Computed values

Q: What does WC give for the 2H-carborundum(112̄0) surface (9.3 Å film with H-terminated surfaces)?
A: The ionization energy is 5.1 eV.

Task: estimate the DFT (PBEsol) result for the LaRu₂Si₂(100) surface [No. 139] (4.2 Å thick film).
Answer: density of states within about 0.2 eV of the Fermi level 0.804 states/eV per atom

Task: estimate the HSE06@PBE result for the silver monochloride(101̄0) surface [No. 186] (14.5 Å thick film).
Answer: theoretical band gap 2.8 eV
As measured, bulk AgCl (Fm-3m) has a band gap of 3.28 eV.

Q: What does DFT (PBEsol) give for v_V× (next to 2 Ni, 8 Pt and 2 V) in VPtNi [No. 47] (calculated in a cell of 36 atoms)?
A: The mean outward shift of the defect site's first shell of neighbours is -0.033 Å and the largest shift of a host atom is 0.120 Å.